First-principles data

SnGe3Te4 (C2/m), -1.2% uniaxial strain along [100] | DFT (PBEsol) (remark: doubtful: the gap is so narrow that the bands may be crossed or inverted) | calculated minimum direct energy gap 0.171 eV
Mg3Al2O6 (R3m), at 12 GPa | PBE+D3 | calculated minimum direct energy gap 4.030 eV
LiBiV4O12 (P-1), at 5 GPa | PBE0 | calculated minimum direct energy gap 3.165 eV
ordered ZrS0.5Se1.5, isolated sheet | DFT (PBEsol) | calculated minimum direct energy gap 0.926 eV